GaAl5As6 in P3m1, Si substituting for As (site 4 of 6), 4.17% Si by DFT (PBEsol) (remark: doubtful: the moment doesn't fit the electron count, so bands are partly filled on this k-mesh) -> computed max. energy gap near E$_F$ 0.910 eV, computed HOMO-LUMO energy gap ΔE$_{HL}$ 0.000 eV
GeSi$_5$N$_8$ in Pm, neutral N vacancy (V$_{N}$) (site 5 of 8), 28-atom cell by DFT (PBEsol) (remark: doubtful) -> net spin magnetization integrated over the cell 0.500 μB, maximum site-projected spin moment 0.033 μB
tantalum pentoxide in Pmmn, (010) surface, 19.5 Å film by DFT (PBEsol) -> E$_{vac}$ − E$_{CBM}$ 4.73 eV [expt.: Ta2O5 (phase not stated): electron affinity = 3.3 eV]
CuPt-ordered In$_2$AsSb, (11-20) surface, 8.9 Å film by MACE-MPA-0 (machine-learned potential) -> γ$_{surf}$ 0.39 J m⁻²
Ga$_3$As$_2$Sb in P3m1, substitutional S on the Sb site (S$_{Sb}$) (site 2 of 2), 1 in 6 by DFT (PBE) -> computed HOMO-LUMO energy gap ΔE$_{HL}$ 0.000 eV
Ga$_4$P$_3$As in Pmm2 by DFT (PBE) -> cell parameter a 3.931 Å, unit cell dimension b 7.863 Å, unit-cell parameter c 5.559 Å, theoretical density 4.317 g/cm³, mean NN distance 2.393 Å, avg. distance from P to its 4 NNs 2.390 Å
MoW2S6, neutral S-on-Mo antisite in a sheet, 36-atom cell by DFT (r2SCAN) -> E$_{vac}$ − E$_{CBM}$ 4.86 eV
LiMnAs in P4/nmm, (100) surface, 7.6 Å film by DFT (r2SCAN) (remark: not the ground state; doubtful) -> E$_{vac}$ − E$_F$ 3.54 eV